Task: estimate the PBE result for a neutral indium-on-aluminum antisite in InAlPSb (R3m) (28 atoms/cell).
Answer: D(E) averaged from about 0.4 eV below to about 0.4 eV above EF 0.092 states/eV per atom

Task: estimate the r2SCAN result for tungsten incorporated on the tantalum sublattice (site 3 of 3) in Ta₅VC₆ (P3̄m1) (20% W substitution).
Answer: D(E) averaged from about 0.4 eV below to about 0.4 eV above EF 0.384 states/eV per atom

Task: estimate the PBE result for indium incorporated on the palladium sublattice (next to 6 Pd and 6 Pt) in Pt₅Pd₃ (P2/m) (16.7% In substitution) (remark: doubtful).
Answer: D(E) averaged from about 0.4 eV below to about 0.4 eV above EF 1.217 states/eV per atom

Q: What does PBE+D3(BJ) give for a neutral tungsten-on-niobium antisite in NbWS₂Te₂ (P3m1) (24 atoms/cell) (remark: doubtful)?
A: The D(E) averaged from about 0.4 eV below to about 0.4 eV above EF is 0.356 states/eV per atom.

Q: What does PBE+D3(BJ) give for arsenic incorporated on the sulfur sublattice (site 4 of 4) in TaMo₃S₈ (P6̄m2) (1-in-24 replacement)?
A: The D(E) averaged from about 0.4 eV below to about 0.4 eV above EF is 0.267 states/eV per atom.

Q: What does revPBE give for antimony incorporated on the molybdenum sublattice (site 2 of 2) in MoN (P6₃/mmc) (25% Sb substitution)?
A: The D(E) averaged from about 0.4 eV below to about 0.4 eV above EF is 0.288 states/eV per atom.

Task: estimate the r2SCAN result for a neutral indium vacancy in Ba₄Mg₂In₂Si₃Ge (Fmm2) (24 atoms/cell).
Answer: D(E) averaged from about 0.4 eV below to about 0.4 eV above EF 0.423 states/eV per atom

Task: estimate the PBE result for Se substituting for S (site 2 of 3) in WNbS3Te (P3m1) (1 in 12) (remark: doubtful).
Answer: D(E) averaged from about 0.4 eV below to about 0.4 eV above EF 0.513 states/eV per atom

Q: What does revPBE give for a 2D slab of Ge₂CrWTe₆?
A: The D(E) averaged from about 0.4 eV below to about 0.4 eV above EF is 0.337 states/eV per atom, the DOS spin polarization near EF is 33.19 % and the maximum local spin moment is 2.820 Bohr magnetons.

Q: What does LDA give for Ga substituting for Si in PbSiGe2 (P-4m2) (1 in 8) (remark: doubtful)?
A: The D(E) averaged from about 0.4 eV below to about 0.4 eV above EF is 0.164 states/eV per atom.

Q: What does LDA give for TaWS₂Se₂ (P6̄m2) (remark: doubtful: the average over energy may be far from the value at the Fermi level itself, and can even change the other way)?
A: The D(E) averaged from about 0.4 eV below to about 0.4 eV above EF is 0.366 states/eV per atom.

Task: estimate the LDA result for MnAl12 (Im-3).
Answer: D(E) averaged from about 0.4 eV below to about 0.4 eV above EF 0.298 states/eV per atom

Q: What does rSCAN give for Sb₄Se₃Te₃ (Cm)?
A: The D(E) averaged from about 0.4 eV below to about 0.4 eV above EF is 0.241 states/eV per atom.

Q: What does r2SCAN give for antimony incorporated on the aluminum sublattice in antiperovskite La₃AlC (1-in-8 replacement)?
A: The D(E) averaged from about 0.4 eV below to about 0.4 eV above EF is 0.589 states/eV per atom.

Task: estimate the PBEsol result for indium incorporated on the germanium sublattice (next to 3 C and 1 Si) in Ge₂Si₉C (P3m1) (1-in-6 replacement) (remark: doubtful: the average over energy may be far from the value at the Fermi level itself, and can even change the other way).
Answer: D(E) averaged from about 0.4 eV below to about 0.4 eV above EF 0.084 states/eV per atom

Q: What does PBE give for Ta₂NbN₃ (P6̄)?
A: The D(E) averaged from about 0.4 eV below to about 0.4 eV above EF is 0.121 states/eV per atom.

Task: estimate the PBE result for TaMoSe4 (P-6m2).
Answer: D(E) averaged from about 0.4 eV below to about 0.4 eV above EF 0.364 states/eV per atom

Task: estimate the PBEsol result for germanium incorporated on the boron sublattice in AlBSb₂ (R3m) (1-in-7 replacement).
Answer: D(E) averaged from about 0.4 eV below to about 0.4 eV above EF 0.141 states/eV per atom

Task: estimate the r2SCAN+rVV10 result for a neutral tungsten vacancy (site 1 of 3) in W₃MoGeSi₇ (Cm) (36 atoms/cell).
Answer: D(E) averaged from about 0.4 eV below to about 0.4 eV above EF 0.133 states/eV per atom

Q: What does r2SCAN give for manganese incorporated on the hafnium sublattice in HfTa₂C₃ (I4/mmm) (1-in-5 replacement)?
A: The D(E) averaged from about 0.4 eV below to about 0.4 eV above EF is 0.293 states/eV per atom.

Q: What does PBEsol give for a neutral tantalum vacancy (12-fold site) in Ta₅As₄ (I4/m) (27 atoms/cell)?
A: The D(E) averaged from about 0.4 eV below to about 0.4 eV above EF is 0.436 states/eV per atom.

Q: What does r2SCAN give for a neutral copper-on-nickel antisite (site 1 of 3) in Ni₃Cu₃Al₂ (P4̄m2) (32 atoms/cell)?
A: The D(E) averaged from about 0.4 eV below to about 0.4 eV above EF is 0.370 states/eV per atom.

Task: estimate the WC result for palladium incorporated on the copper sublattice (16-fold site) in LuCu₅ (F4̄3m) (1-in-20 replacement).
Answer: D(E) averaged from about 0.4 eV below to about 0.4 eV above EF 0.487 states/eV per atom

Q: What does PBE give for α-WSi₂ (ε_biaxial = -3.6%, strain plane (001))?
A: The D(E) averaged from about 0.4 eV below to about 0.4 eV above EF is 0.174 states/eV per atom.

Task: estimate the PBE result for SrCaPb₆ (P4/mmm) (remark: doubtful).
Answer: D(E) averaged from about 0.4 eV below to about 0.4 eV above EF 0.469 states/eV per atom

Q: What does LDA give for the neutral carbon interstitial in WMo₃N₂ (Pmm2) (24 atoms/cell)?
A: The D(E) averaged from about 0.4 eV below to about 0.4 eV above EF is 0.533 states/eV per atom.

Q: What does PBE give for a neutral H interstitial in HfN (I4/mmm) (under -1% of biaxial strain in the (001) plane, 32-atom cell)?
A: The D(E) averaged from about 0.4 eV below to about 0.4 eV above EF is 0.271 states/eV per atom.

Task: estimate the r2SCAN result for P substituting for C in Si2CGe (Pmn21) (25% P).
Answer: D(E) averaged from about 0.4 eV below to about 0.4 eV above EF 0.100 states/eV per atom

Task: estimate the PBE result for niobium incorporated on the tungsten sublattice in WGeSi (I4mm) (1-in-9 replacement).
Answer: D(E) averaged from about 0.4 eV below to about 0.4 eV above EF 0.227 states/eV per atom

Q: What does r2SCAN give for BaSr (Pm3̄m)?
A: The D(E) averaged from about 0.4 eV below to about 0.4 eV above EF is 1.494 states/eV per atom, the Hill shear modulus is 5.21 GPa, the VRH-averaged elastic modulus E is 13.20 GPa, the mixing energy relative to Ba and Sr in the Im3̄m structure is 4.614 meV atom⁻¹ and the ν_VRH is 0.266.

Q: What does LDA give for a neutral zirconium vacancy in PbZrTe₃ (R3m) (35 atoms/cell)?
A: The D(E) averaged from about 0.4 eV below to about 0.4 eV above EF is 0.368 states/eV per atom.

Q: What does PBEsol give for a neutral C vacancy in Ti3AlC (Pm-3m) (35-atom cell)?
A: The D(E) averaged from about 0.4 eV below to about 0.4 eV above EF is 0.755 states/eV per atom.